crystal  case  method  remark  result
α-Ga2O3  W substituting for Ga, charge state +3, free-carrier scattering neglected, defect concentration 1 × 10²⁰ cm⁻³  HSE06 (partly with r²SCAN force constants) + T-matrix and Boltzmann transport  the same calculation in r2SCAN missed its lab check on dopants that give free carriers; the defect's scattering is probably a little low  κ_lat perpendicular to c at 300 K 10.8 W m⁻¹ K⁻¹; lattice thermal conductivity along the c axis at 300 K 12.2 W m⁻¹ K⁻¹
the reaction Si2H6* → SiH3SiH2* + H* on Si-terminated CoSi2(111) precovered with 2.7 Me-amd per nm²  1.49 nm² cell, Me-amd: N,N'-dimethylacetamidinate  r²SCAN+rVV10//rev-vdW-DF2  the same calculation in rev-vdW-DF2 missed its lab check on clean surfaces' barriers; the layer has a lower arrangement that the search missed  activation energy from the adsorbed reactant 0.75 eV; transition-state energy referenced to the vapor-phase reactant 0.30 eV
monoclinic ZrO2  Ca substituting for Zr paired with Cl substituting for O, charge 0, spin 1/2, on the O site with 3 Zr at a mean 2.09 Å, about C1 symmetry, nucleus: Zr with 7 O at 2.07 to 2.29 Å and 1 Cl at 2.87 Å, 2.13 Å from the atom with the most spin  DD-PBE0 on HSE06 geometries  this charge is never the stable one  ⁹¹Zr quadrupole coupling constant CQ -24.6 MHz; net unpaired spin inside the atomic Voronoi polyhedron -0.011 electrons
aqueous reaction NH2OH + H16Si10 (SMILES [SiH2]1[SiH]2[SiH2][SiH]3[SiH2][SiH]1[SiH2][SiH]([SiH2]2)[SiH2]3) → H17NOSi10 (SMILES NO[SiH]1[SiH]2[SiH2][SiH]3[SiH2][SiH]([SiH2]2)[SiH2][SiH]1[SiH2]3) + H2  1 M in pure H2O, no dissociation, no explicit solvent waters  LC-ωPBE-D3(BJ)/SMD//B3LYP-D4  checked against only a few measurements  ΔrG(25 °C) -34.2 kJ/mol
bare (111) surface of cubic bixbyite In2O3  Cl atom (bonded to 2 In of the surface) of reacted HfCl4 (split into Cl3Hf (on In and O) and Cl (on In)), 0.56 nm⁻² coverage  r²SCAN+rVV10  other products may be lower  minimum adsorbate–substrate bond length d(Cl–In) 2.66 angstrom; length of the longest bond from chlorine to surface indium 2.82 angstrom; perpendicular height above the outermost heavy atom of the adsorbate-free substrate 0.8 angstrom
hydroxyl-terminated hexagonal La2O3(0001) with a surface OH density of 10.0 nm⁻²  N atom (in C6H18N3Ta; bonded to 2 C and Ta; N-C 1.44 to 1.45 Å, N-Ta 2.04 Å) of the adsorbed product of the step O-H* + O-Ta(NMe2)4* → (O)2Ta(NMe2)3* + HNMe2 (earlier: Ta(NMe2)5 binds at O-H and loses NMe2 as HNMe2), 0.83 nm⁻² coverage  r²SCAN+rVV10  one of several forms of this termination; the surface is metastable, as it has a lower form; the product may have lower forms  perpendicular height above the outermost heavy atom of the adsorbate-free substrate 2.2 angstrom
platinum at the coincidence-lattice interface of molybdenum (110) with the oxygen-terminated (0001) face of α-quartz SiO2  one impurity atom per 1.19 nm², near-coincidence match of 17:6 surface cells, in-plane rotation 4.7°, misfit accommodated by straining SiO2 -0.9% and -4.3%  RPBE  not checked against measurements; an idealized interface, with no sites tried inside the SiO2; the partner has distorted  minimum segregation energy over all sites, relative to a substitutional site in bulk Mo (negative if bound) -1.07 eV
the reaction TaBr5* + Al* → TaBr4* + AlBr* on Al-terminated Al3Ta(110) precovered with 17.2 Al per nm²  1.4 nm² cell  rev-vdW-DF2  this method missed its lab check on clean surfaces' barriers; the saddle has no imaginary mode on a rigid slab; the clean surface was searched harder than the layer  transition-state energy relative to that on the clean surface, both referenced to the gas phase 0.85 eV